{"formula": "Ba2PdSn6", "sg": "P-3m1", "case": "(10-10)-oriented surface, 17.8 Å thick", "xc": "PET-OMAD-S (machine-learned potential)", "E_surf [J m-2]": 0.36}
{"formula": "CoAg2Al2", "sg": "R3m", "case": "(11-20)-oriented surface, 7.0 Å thick", "xc": "DFT-r2SCAN", "E_surf [J m-2]": 1.08}